Computed values

- Co4 Mn1 Ni4 (100) surface (I4/mmm, tetragonal), 7.4 Å thin film: PET-OMat-S (machine-learned potential) surface energy 2.44 J/m2
- α-Zr2N2S (11-20) surface, 7.2 Å thin film: HLE17 E_vac − E_CBM 4.09 eV
- Ge1 O4 Ti1 (Cm, monoclinic), neutral O vacancy (site 7 of 8), 36-atom supercell, referenced to the pure elements: DFT (r2SCAN) defect formation enthalpy ΔHf 4.11 eV
- Al4 Mo11 Nb1 (I-42m, tetragonal), neutral Nb-on-Mo antisite (site 3 of 3), 32-atom supercell, referenced to the pure elements: hybrid DFT (HSE06) (remark: doubtful: it includes the strain energy of another functional's geometry) defect formation enthalpy ΔHf -0.31 eV
- Mg5 Ni3 O8 (R-3m, rhombohedral), neutral Mg vacancy (site 3 of 3), supercell size: 32 atoms: DFT (r2SCAN) computed largest energy gap near the Fermi level 0.387 eV
- Cs4 Fe2 O5 (C2/c, monoclinic): DFT (r2SCAN) (remark: not the ground state) largest on-site spin moment 3.729 μ_B
- Mo1 Nb1 W2 (110) surface (F-43m, cubic), 6.7 Å thin film: DFT (r2SCAN) surface energy 3.28 J/m2
- B4 Cr1 Fe2 Mg1 (Pmmm, orthorhombic), N dopant on a B site (3-fold site), 1 out of 16: DFT (r2SCAN) a 2.988 Å, unit cell dimension b 2.927 Å, unit cell dimension c 8.426 Å, average bond length at the dopant site (3 nearest neighbors) 1.635 Å, relative change in mean atomic volume 2.085 %
- Al3 Ga1 Ge2 Rh4 (Cm, monoclinic): DFT-PBEsol E_f -0.65 eV/atom
- Fe4Pt (I4/m), (110) surface, 9.2 Å film: r2SCAN+rVV10 DOS near EF (about ±0.2 eV) 0.733 states/eV per atom, spin polarization around the Fermi energy -57.18 %, largest on-site spin moment 3.271 μ_B
- B4 Ga1 P5 (Imm2, orthorhombic), neutral B vacancy (site 2 of 2), supercell size: 30 atoms: DFT-PBEsol computed gap between the highest occupied and lowest unoccupied levels 0.000 eV
- Mg1 Rh2 (Fd-3m, cubic), Pb dopant on a Mg site, 12.5% Pb-doped: SG4 DOS near EF (about ±0.4 eV) 1.107 states/eV per atom
- La2 Se5 Sn1 (100) surface (Pbam, orthorhombic), 12.1 Å thin film: DFT (r2SCAN) mean NN distance 2.817 Å, separation of the film's two opposite outermost atomic planes 11.38 Å, closest atom–atom distance 2.614 Å
- O6 Pt2 Sn1 (C2/m, monoclinic): r2SCAN+D3(BJ) mean atomic volume 12.1 Å³/atom
- wurtz-stannite Ag2ZnSiS4 (010) surface, 13.8 Å thin film: hybrid DFT (HSE06) computed energy band gap 2.70 eV; vs experiment: bulk Ag2ZnSiS4 (Pc): optical gap 3.28 eV
- Pd4 Pt5 Rh1 (110) surface (P4/mmm, tetragonal), 5.8 Å thin film: r2SCAN+SOC (remark: doubtful: it includes the strain energy of another functional's geometry) surface energy 2.01 J/m2
- D019 WIr3 (P63/mmc): MS0 DOS near EF (about ±0.4 eV) 0.521 states/eV per atom
- Pt3Ag2 (I4/mmm), (110) surface, 3.9 Å film: HISS (remark: doubtful: it includes the strain energy of another functional's geometry) surface energy 1.65 J/m2
- ZnVO3 (Cmcm): hybrid DFT (HSE06) largest on-site spin moment 0.788 μ_B, orientationally averaged effective hole mass (harmonic average) 4.975 m_e
- N2 Nb1 Ta1 (10-10) surface (P-62m, hexagonal), 5.9 Å thin film: DFT (r2SCAN) computed energy band gap 0.00 eV
- Al1 Fr1 Ge1 (P4/nmm, tetragonal): hybrid DFT (HSE06) (remark: doubtful: it includes the strain energy of another functional's geometry) E_f -0.14 eV/atom
- Au1 Cu2 La1 (Cmcm, orthorhombic): AM05 (remark: doubtful: it includes the strain energy of another functional's geometry) E_f -0.34 eV/atom
- Ni1 Pd9 Sn2 (P4/mmm, tetragonal): PET-OMat-S (machine-learned potential) (remark: not the ground state) c44 66.81 GPa, Poisson's ratio νH in the Hill approximation 0.362
- Ca4 Ga1 Sb1 (P4/mmm, tetragonal), neutral Sb vacancy, supercell size: 24 atoms: DFT (LDA) DOS near EF (about ±0.4 eV) 0.495 states/eV per atom